Calculated properties

| compound | symmetry | theory | longitudinal speed of sound [km/s] | transverse speed of sound [km/s] | Debye temperature [K] |
|---|---|---|---|---|---|
| PdGa | P2_13 | SCAN | 4.81 | 2.46 | 336 |